When BaMgAsH (P4/nmm) is calculated with GGA-PBEsol, the lowest Γ-point phonon frequency excluding acoustic modes (imaginary reported as negative) is 74.72 cm⁻¹, the average electronic part of the relative permittivity is 7.854 and the isotropically averaged refractive index n(λ → ∞) is 2.802.
When triclinic C38H40Cl6N6O2S2 (P-1) (at 1 GPa) is calculated with rVV10, the lowest Γ-point phonon frequency excluding acoustic modes (imaginary reported as negative) is 32.05 cm⁻¹.
When monoclinic Ag8SbP2 (C2/m) is calculated with GGA-PBEsol, the lowest Γ-point phonon frequency excluding acoustic modes (imaginary reported as negative) is 12.33 cm⁻¹.
We ran rVV10 on C51H33Cl3O4S4 (P1) and found that its lowest Γ-point phonon frequency excluding acoustic modes (imaginary reported as negative) is 32.74 cm⁻¹.
When hexagonal neptunium phosphide (P63/mmc) is calculated with PET-OMat-S (machine-learned potential) (remark: doubtful: it relaxed to a cell whose proportions differ from the given one's by over 8%), the lowest Γ-point phonon frequency excluding acoustic modes (imaginary reported as negative) is 71.34 cm⁻¹.
In the lab, unstrained KZnF3 (Pm-3m) shows a refractive index of 1.53 (at 589 nm). In the lab, unstrained KZnF3 (cubic perovskite, Pm-3m) shows an electronic permittivity of 2.34. We ran GGA-PBEsol on perovskite KZnF3 (Pm-3m) (+2.4% biaxial strain in the (110) plane) and found that its lowest Γ-point phonon frequency excluding acoustic modes (imaginary reported as negative) is 96.46 cm⁻¹, its average electronic part of the relative permittivity is 2.398 and its isotropically averaged refractive index n(λ → ∞) is 1.549.
When tetragonal Ba3CaTi4O10 (I4/mmm) is calculated with GGA-PBEsol, the lowest Γ-point phonon frequency excluding acoustic modes (imaginary reported as negative) is -110.8 cm⁻¹.
We ran r²SCAN on Mo15Sn2Se19 (R-3c) (-3% biaxial strain in the (0001) plane, other dimensions held) and found that its lowest Γ-point phonon frequency excluding acoustic modes (imaginary reported as negative) is 24.21 cm⁻¹.
We ran r²SCAN on trigonal Ba2In6Cd (P-3m1) and found that its lowest Γ-point phonon frequency excluding acoustic modes (imaginary reported as negative) is 43.43 cm⁻¹.
We ran GGA-PBEsol on tetragonal BaAuZn2Ga (I4mm) and found that its lowest Γ-point phonon frequency excluding acoustic modes (imaginary reported as negative) is 51.67 cm⁻¹.
We ran PET-OMat-S (machine-learned potential) on orthorhombic IrCo2PdSi4 (Pmmm) and found that its lowest Γ-point phonon frequency excluding acoustic modes (imaginary reported as negative) is -83.07 cm⁻¹.
When SnHfBr6 (C2/m) is calculated with PET-OMat-S+D3(BJ) (machine-learned potential), the lowest Γ-point phonon frequency excluding acoustic modes (imaginary reported as negative) is 30.72 cm⁻¹.